Q: What does r²SCAN-D4/SMD//B3LYP-D4 give for H2PO4⁻-assisted hydrolysis of the Si–N bond in Si(NH2)3-N(SiH3)2 (a silicon nitride cluster model) in aqueous solution (3 further explicit waters, etchant at 1 mol/L, associative path) (remark: this method missed its lab check)?
A: The Gibbs free energy of the reactant complex relative to the separated reactants at 25 °C is 13.5 kJ mol⁻¹, the Gibbs free energy of the first transition state (Si-O bond formation) relative to the separated reactants at 25 °C is 44.7 kJ mol⁻¹, the Gibbs free energy of the first intermediate (adduct) relative to the separated reactants at 25 °C is 5.1 kJ mol⁻¹, the Gibbs free energy change from the separated reactants to the second intermediate, an adduct, at 25 °C is -7.8 kJ mol⁻¹, the G_rel of the 3rd TS (H transfer, T = 25 °C, zero at separated reactants) is 18.4 kJ mol⁻¹ and the Gibbs energy of the third reaction intermediate (adduct) minus the summed Gibbs energies of the individual reactants at 25 °C is 16.3 kJ mol⁻¹.

Q: What does ωB97M-V/C-PCM//B3LYP-D4 give for Si–Si bond oxidation by H2O2 in the presence of HCl in water (Si(SiH3)F2-SiH3 cluster model of Si) (3 further explicit waters, etchant at 1 mol/L, its parts already together, multistep oxidation) (remark: this method missed its lab check)?
A: The Gibbs free energy of the reactant complex relative to the separated reactants at 25 °C is 26.2 kJ mol⁻¹, the Gibbs free energy change for forming the intermediate adduct from the separated reactants at 25 °C is 61.9 kJ mol⁻¹, the TS2 free energy relative to the sum of the isolated reactants (Si-O forms as Si-Si and O-O break with H transfer, T = 25 °C) is 88.0 kJ mol⁻¹ and the ΔGPC relative to isolated reactants (T = 25 °C) is -543.4 kJ mol⁻¹.

Task: estimate the PBE0-D3(BJ)/SMD//B3LYP-D4 result for the aqueous cleavage of the Si-C bond of Si(CH2SiH3)2F-CH2SiH3 (a cluster model of SiC or SiCO) by F⁻ (3 further explicit waters, etchant at 1 mol/L, associative path) (remark: this method missed its lab check).
Answer: Gibbs free energy of the reactant complex relative to the separated reactants at 25 °C 33.3 kJ mol⁻¹, Gibbs free energy of the first transition state (Si-F bond formation) relative to the separated reactants at 25 °C 46.1 kJ mol⁻¹, Gibbs free energy change for forming the intermediate adduct from the separated reactants at 25 °C 45.1 kJ mol⁻¹, ΔG‡ of TS2 for Si–C cleavage with 2 H transfers at 25 °C, measured from the separated reactants 162.3 kJ mol⁻¹ and ΔGPC relative to isolated reactants (T = 25 °C) -36.0 kJ mol⁻¹

Q: What does ωB97M-V/SMD//B3LYP-D4 give for the oxidation of the Ge–H bond in GeF3-H by H2O2 in aqueous solution (3 further explicit waters, etchant at 1 mol/L, multistep oxidation) (remark: this method missed its lab check)?
A: The Gibbs free energy of the reactant complex relative to the separated reactants at 25 °C is 36.6 kJ mol⁻¹, the Gibbs energy of the first transition state relative to the separated reactants (2 Ge-O bonds form, 25 °C) is 48.7 kJ/mol, the Gibbs free energy of the first intermediate (adduct) relative to the separated reactants at 25 °C is 9.8 kJ mol⁻¹, the Gibbs free energy change from the separated reactants to the second intermediate, an adduct, at 25 °C is 36.1 kJ mol⁻¹ and the ΔGPC relative to isolated reactants (T = 25 °C) is -375.2 kJ mol⁻¹.

Task: estimate the LC-ωPBE-D3(BJ)/SMD//B3LYP-D4 result for the aqueous oxidation of the Ge-Sn bond of GeH2(OH)-SnH3 (a cluster model of GeSn) by peracetic acid (3 further explicit waters, etchant at 1 mol/L, one-step oxidation) (remark: this method missed its lab check).
Answer: Gibbs free energy of the reactant complex relative to the separated reactants at 25 °C 13.1 kJ mol⁻¹, ΔG‡ relative to separated reactants (Ge-O and Sn-O forming, Ge-Sn and O-O breaking, 25 °C) 146.9 kJ mol⁻¹ and ΔGPC relative to isolated reactants (T = 25 °C) -374.5 kJ mol⁻¹

Task: estimate the PBE0-D3(BJ)/SMD//B3LYP-D4 result for Si-H cleavage by H2O(l) in SiH(SiH3)2-H (cluster model for Si) (3 further explicit waters, in pure water, associative path) (remark: this method missed its lab check).
Answer: Gibbs free energy of the reactant complex relative to the separated reactants at 25 °C 22.3 kJ mol⁻¹, Gibbs free energy change for forming the intermediate adduct from the separated reactants at 25 °C 114.3 kJ mol⁻¹, G_rel of TS2 (Si-H scission, 2 H transfers, T = 25 °C, isolated reactants as zero) 118.0 kJ mol⁻¹ and ΔGPC relative to isolated reactants (T = 25 °C) -18.5 kJ mol⁻¹

Task: estimate the DLPNO-CCSD(T)/CBS//B3LYP-D4 plus ωB97M-V/SMD solvation result for the reaction in which H2O2 oxidizes the Si-Si bond of the silicon model cluster Si(SiH3)(OH)2-SiH3 in water (3 further explicit waters, etchant at 1 mol/L, multistep oxidation) (remark: this method missed its lab check).
Answer: Gibbs free energy of the reactant complex relative to the separated reactants at 25 °C 24.6 kJ mol⁻¹, Gibbs free energy of the first intermediate (adduct) relative to the separated reactants at 25 °C 84.6 kJ mol⁻¹, TS2 free energy referenced to the free reactants (H-transfer step, T = 25 °C) 93.3 kJ mol⁻¹, Gibbs free energy change from the separated reactants to the second intermediate, an adduct, at 25 °C 53.9 kJ mol⁻¹, Gibbs energy of the third transition state relative to the separated reactants (Si-O forms, Si-Si breaks, O-O breaks and 3 H transfers, 25 °C) 85.1 kJ/mol and ΔGPC relative to isolated reactants (T = 25 °C) -538.5 kJ mol⁻¹

Q: What does PBE0-D3(BJ)/SMD//B3LYP-D4 give for Si–Si bond rupture in aqueous medium with HF as the etching species (silicon represented by the cluster Si(OH)3–SiH3) (no further explicit waters, etchant at 1 mol/L, direct path with no adduct) (remark: this method missed its lab check)?
A: The Gibbs free energy of the reactant complex relative to the separated reactants at 25 °C is 3.4 kJ mol⁻¹, the Gibbs energy of the transition state relative to the separated reactants (Si-F forms, Si-Si breaks and H transfer, 25 °C) is 159.6 kJ/mol and the ΔGPC relative to isolated reactants (T = 25 °C) is -118.4 kJ mol⁻¹.

Q: What does r²SCAN-D4/SMD//B3LYP-D4 give for the aqueous reaction in which HF breaks the Ge-Ge bond of the Ge model cluster GeF3-GeH3 (3 further explicit waters, etchant at 1 mol/L, associative path) (remark: this method missed its lab check)?
A: The Gibbs free energy of the reactant complex relative to the separated reactants at 25 °C is 30.1 kJ mol⁻¹, the Gibbs free energy change for forming the intermediate adduct from the separated reactants at 25 °C is 6.9 kJ mol⁻¹, the Gibbs energy of the second transition state relative to the separated reactants (Ge-O forms, Ge-Ge breaks and H transfer, 25 °C) is 154.5 kJ/mol and the ΔGPC relative to isolated reactants (T = 25 °C) is 11.6 kJ mol⁻¹.

Q: What does LC-ωPBE-D3(BJ)/SMD//B3LYP-D4 give for Si–N bond cleavage by F⁻ in the silicon nitride cluster model Si(NH2)2(OH)-NHSiH3 in aqueous solution (3 further explicit waters, etchant at 1 mol/L, associative path) (remark: this method missed its lab check)?
A: The Gibbs free energy of the reactant complex relative to the separated reactants at 25 °C is 30.7 kJ mol⁻¹, the Gibbs free energy of the first transition state (Si-F bond formation) relative to the separated reactants at 25 °C is 57.4 kJ mol⁻¹, the Gibbs free energy of the first intermediate (adduct) relative to the separated reactants at 25 °C is 44.5 kJ mol⁻¹, the TS2 free energy referenced to the free reactants (H-transfer step, T = 25 °C) is 74.2 kJ mol⁻¹, the Gibbs free energy change from the separated reactants to the second intermediate, an adduct, at 25 °C is 69.2 kJ mol⁻¹ and the Gibbs free energy change from the isolated reactants to the third transition state (coupled Si-N cleavage and H transfer) at 25 °C is 76.1 kJ mol⁻¹.

Q: What does ωB97M-V/C-PCM//B3LYP-D4 give for the aqueous cleavage of the Si-O bond of Si(OH)2F-OSiH3 (a cluster model of SiO2) by HF2⁻ with NH4⁺ (3 further explicit waters, etchant at 1 mol/L, its parts already together, associative path) (remark: this method missed its lab check)?
A: The Gibbs free energy of the reactant complex relative to the separated reactants at 25 °C is 9.6 kJ mol⁻¹, the Gibbs free energy difference ΔG at 25 °C of transition state 1 (Si-F formation accompanied by H transfer) with respect to the sum of the isolated reactants is 29.7 kJ mol⁻¹, the Gibbs free energy change for forming the intermediate adduct from the separated reactants at 25 °C is 15.5 kJ mol⁻¹, the relative Gibbs energy of TS2 (Si-O cleavage and H transfer, 25 °C, separated reactants = 0) is 39.7 kJ mol⁻¹ and the ΔGPC relative to isolated reactants (T = 25 °C) is -1.7 kJ mol⁻¹.

Q: What does r²SCAN-D4/SMD//B3LYP-D4 give for the wet-etch step in which H3PO4 in water breaks the In-N bond of the InN cluster model In(OH)2(H2O)-NH2 (3 further explicit waters, etchant at 1 mol/L, a path on which the metal first binds the new group) (remark: this method missed its lab check; includes the metal's uptake of water; the metal may hold too few waters)?
A: The Gibbs free energy of the reactant complex relative to the separated reactants at 25 °C is -49.7 kJ mol⁻¹, the Gibbs free energy of the first transition state (In-O bond formation) relative to the separated reactants at 25 °C is -42.9 kJ mol⁻¹, the ΔG of the intermediate vs. separated reactants (bond intact, new ligand other than H2O on the metal, 25 °C) is -85.5 kJ mol⁻¹, the ΔG‡(TS2) with respect to the separated reactants for In–N bond scission at 25 °C is -23.6 kJ mol⁻¹ and the ΔGPC relative to isolated reactants (T = 25 °C) is -62.5 kJ mol⁻¹.

Q: What does PBE0-D3(BJ)/SMD//B3LYP-D4 give for the aqueous oxidation of the Si-Si bond of Si(OSiH3)3-SiH3 (a cluster model of silicon under its native oxide) by HO2⁻ (3 further explicit waters, etchant at 1 mol/L, multistep oxidation) (remark: this method missed its lab check)?
A: The Gibbs free energy of the reactant complex relative to the separated reactants at 25 °C is 31.2 kJ mol⁻¹, the Gibbs free energy change for forming the intermediate adduct from the separated reactants at 25 °C is 7.1 kJ mol⁻¹, the TS2 free energy relative to the sum of the isolated reactants (Si-O forms as Si-Si and O-O break with H transfer, T = 25 °C) is 23.3 kJ mol⁻¹ and the ΔGPC relative to isolated reactants (T = 25 °C) is -528.8 kJ mol⁻¹.

Q: What does r²SCAN-D4/SMD//B3LYP-D4 give for the aqueous cleavage of the Si-Ge bond of Si(GeH3)(OH)2-GeH3 (a cluster model of SiGe) by OH⁻ (3 further explicit waters, etchant at 1 mol/L, associative path) (remark: this method missed its lab check)?
A: The Gibbs free energy of the reactant complex relative to the separated reactants at 25 °C is -20.5 kJ mol⁻¹, the Gibbs free energy of the first transition state (Si-O bond formation) relative to the separated reactants at 25 °C is 31.5 kJ mol⁻¹, the Gibbs free energy of the first intermediate (adduct) relative to the separated reactants at 25 °C is -0.3 kJ mol⁻¹, the ΔG(IM2) relative to isolated reactants (bond cleaved, new group on central atom, T = 25 °C) is -46.5 kJ mol⁻¹, the G_rel of the 3rd TS (H transfer, T = 25 °C, zero at separated reactants) is -39.8 kJ mol⁻¹ and the ΔGPC relative to isolated reactants (T = 25 °C) is -108.6 kJ mol⁻¹.

Q: What does r²SCAN-D4/SMD//B3LYP-D4 give for the wet-etch step in which aqueous OH⁻ cleaves SiCl2(OH)-Cl at the Si-Cl bond (3 further explicit waters, etchant at 1 mol/L, associative path) (remark: this method missed its lab check)?
A: The Gibbs free energy of the reactant complex relative to the separated reactants at 25 °C is -54.9 kJ mol⁻¹, the Gibbs free energy of the first transition state (Si-O bond formation) relative to the separated reactants at 25 °C is 7.0 kJ mol⁻¹, the Gibbs free energy change for forming the intermediate adduct from the separated reactants at 25 °C is 4.1 kJ mol⁻¹, the Gibbs free energy ΔG at 25 °C of the second transition state, involving cleavage of the Si–Cl bond and 3 hydrogen transfers, referenced to infinitely separated reactants is 14.6 kJ mol⁻¹ and the ΔGPC relative to isolated reactants (T = 25 °C) is -136.7 kJ mol⁻¹.

Q: What does LC-ωPBE-D3(BJ)/SMD//B3LYP-D4 give for the aqueous cleavage of the Si-Br bond of Si(SiH3)3-Br (a cluster model of silicon after a halogen's etch) by HF (2 further explicit waters, etchant at 1 mol/L, associative path) (remark: this method missed its lab check)?
A: The Gibbs free energy of the reactant complex relative to the separated reactants at 25 °C is 30.1 kJ mol⁻¹, the Gibbs free energy difference ΔG at 25 °C of transition state 1 (Si-F formation accompanied by H transfer) with respect to the sum of the isolated reactants is 35.8 kJ mol⁻¹, the Gibbs free energy change for forming the intermediate adduct from the separated reactants at 25 °C is 20.9 kJ mol⁻¹, the relative Gibbs energy of TS2 (Si-Br cleavage and H transfer, 25 °C, separated reactants = 0) is 54.4 kJ mol⁻¹ and the ΔGPC relative to isolated reactants (T = 25 °C) is 7.7 kJ mol⁻¹.

Task: estimate the ωB97M-V/SMD//B3LYP-D4 result for Si–Si bond rupture in aqueous medium with HF as the etching species (silicon represented by the cluster Si(SiH3)F2–SiH3) (1 further explicit water, etchant at 1 mol/L, direct path with no adduct) (remark: this method missed its lab check).
Answer: Gibbs free energy of the reactant complex relative to the separated reactants at 25 °C 21.2 kJ mol⁻¹, Gibbs free energy of the transition state (Si–F formation, Si–Si cleavage and 2 H transfers) relative to the separated reactants at 25 °C 114.1 kJ mol⁻¹ and ΔGPC relative to isolated reactants (T = 25 °C) -107.0 kJ mol⁻¹

Q: What does r²SCAN-D4/SMD//B3LYP-D4 give for H2F3⁻ attack on a Si(OH)F2-OSiH3 cluster representing SiO2 with Si–O bond rupture in aqueous medium (3 further explicit waters, etchant at 1 mol/L, associative path) (remark: this method missed its lab check)?
A: The Gibbs free energy of the reactant complex relative to the separated reactants at 25 °C is 11.7 kJ mol⁻¹, the Gibbs free energy of the first transition state (Si-F bond formation and 2 H transfers) relative to the separated reactants at 25 °C is 15.6 kJ mol⁻¹, the Gibbs free energy of the first intermediate (adduct) relative to the separated reactants at 25 °C is -7.9 kJ mol⁻¹, the TS2 free energy referenced to the free reactants (H-transfer step, T = 25 °C) is -6.3 kJ mol⁻¹, the Gibbs free energy change from the separated reactants to the second intermediate, an adduct, at 25 °C is -3.5 kJ mol⁻¹ and the Gibbs energy at 25 °C of the third activated complex (formation of the Si–F bond and transfer of hydrogen) taking the separated reactants as zero is 8.8 kJ mol⁻¹.

Task: estimate the ωB97M-V/SMD//B3LYP-D4 result for rupture of the silicon–carbon bond of the low-k organosilicate model compound Si(CH3)2(OH)-CH3 by the F⁻ anion in an aqueous medium (3 further explicit waters, etchant at 1 mol/L, direct path with no adduct) (remark: this method missed its lab check).
Answer: Gibbs free energy of the reactant complex relative to the separated reactants at 25 °C 26.9 kJ mol⁻¹, Gibbs energy of the transition state relative to the separated reactants (Si-F forms, Si-C breaks and H transfer, 25 °C) 171.4 kJ/mol and ΔGPC relative to isolated reactants (T = 25 °C) -59.2 kJ mol⁻¹

Task: estimate the ωB97M-V/SMD//B3LYP-D4 result for Ge-Si bond rupture by the OH⁻ anion in aqueous media for the native-oxide-capped SiGe cluster model Ge(OSiH3)2(SiH3)-SiH3 (3 further explicit waters, etchant at 1 mol/L, associative path) (remark: this method missed its lab check).
Answer: Gibbs free energy of the reactant complex relative to the separated reactants at 25 °C 27.1 kJ mol⁻¹, Gibbs free energy difference ΔG at 25 °C of transition state 1 (Ge-O formation accompanied by H transfer) with respect to the sum of the isolated reactants 29.4 kJ mol⁻¹, Gibbs free energy of the first intermediate (adduct) relative to the separated reactants at 25 °C -5.2 kJ mol⁻¹, ΔG(IM2) relative to isolated reactants (bond cleaved, new group on central atom, T = 25 °C) 66.7 kJ mol⁻¹, G_rel of the 3rd TS (H transfer, T = 25 °C, zero at separated reactants) 68.8 kJ mol⁻¹ and ΔGPC relative to isolated reactants (T = 25 °C) -26.2 kJ mol⁻¹

Task: estimate the r²SCAN-D4/SMD//B3LYP-D4 result for the aqueous oxidation of the Ge-Sn bond of Ge(OH)3-SnH3 (a cluster model of GeSn) by peracetic acid (3 further explicit waters, etchant at 1 mol/L, multistep oxidation) (remark: this method missed its lab check).
Answer: Gibbs free energy of the reactant complex relative to the separated reactants at 25 °C 17.2 kJ mol⁻¹, Gibbs energy of the first transition state relative to the separated reactants (Sn-O forms and Ge-Sn breaks, 25 °C) 81.4 kJ/mol, free-energy change at 25 °C from the separated reactants to the intermediate with the bond broken and the site left vacant 67.6 kJ mol⁻¹, Gibbs energy of the second transition state relative to the separated reactants (Ge-O forms, O-O breaks and H transfer, 25 °C) 65.4 kJ/mol and ΔGPC relative to isolated reactants (T = 25 °C) -345.2 kJ mol⁻¹

Task: estimate the ωB97M-V/C-PCM//B3LYP-D4 result for water-induced Y–O bond scission in aqueous Y(OH)2(H2O)-OY(OH)2(H2O) (a molecular model of Y2O3) (3 further explicit waters, in pure water, hydrolysis) (remark: this method missed its lab check; includes the metal's uptake of water; the metal may hold too few waters; forms with a further bridge, which can be much lower, were left out).
Answer: Gibbs free energy of the reactant complex relative to the separated reactants at 25 °C -64.5 kJ mol⁻¹ and ΔGPC relative to isolated reactants (T = 25 °C) -20.3 kJ mol⁻¹

Q: What does r²SCAN-D4/SMD//B3LYP-D4 give for Si–O bond cleavage in Si(OH)F2-OSiH3 (a cluster model of SiO2) by aqueous F⁻ in the presence of NH4⁺ (3 further explicit waters, etchant at 1 mol/L, its parts already together, associative path) (remark: this method missed its lab check)?
A: The Gibbs free energy of the reactant complex relative to the separated reactants at 25 °C is 3.5 kJ mol⁻¹, the Gibbs free energy of the first transition state (Si-F bond formation) relative to the separated reactants at 25 °C is 11.0 kJ mol⁻¹, the Gibbs free energy of the first intermediate (adduct) relative to the separated reactants at 25 °C is -14.3 kJ mol⁻¹, the Gibbs energy of the Si–O bond-forming transition state (TS2) at 25 °C measured from the reactants at infinite separation is 16.9 kJ mol⁻¹, the Gibbs free energy change from the separated reactants to the second intermediate, an adduct, at 25 °C is 7.0 kJ mol⁻¹ and the TS3 Gibbs energy vs. free reactants (3 H transfers, 25 °C) is 31.0 kJ mol⁻¹.

Task: estimate the r²SCAN-D4/SMD//B3LYP-D4 result for the aqueous cleavage of the Si-O bond of Si((CH2)3NH2)(OH)2-OSiH3 (a cluster model of a low-k film or a silane's monolayer) by HF with H3O⁺ (3 further explicit waters, etchant at 1 mol/L, its parts already together, associative path) (remark: this method missed its lab check).
Answer: Gibbs free energy of the reactant complex relative to the separated reactants at 25 °C -42.9 kJ mol⁻¹, Gibbs free energy of the first transition state (Si-F bond formation) relative to the separated reactants at 25 °C 1.2 kJ mol⁻¹, Gibbs free energy of the first intermediate (adduct) relative to the separated reactants at 25 °C -6.0 kJ mol⁻¹, Gibbs free energy change from the separated reactants to the second intermediate, an adduct, at 25 °C -15.2 kJ mol⁻¹, G_rel of the 3rd TS (Si-O bond-breaking step, T = 25 °C, zero at isolated reactants) -8.5 kJ mol⁻¹ and ΔGPC relative to isolated reactants (T = 25 °C) -46.6 kJ mol⁻¹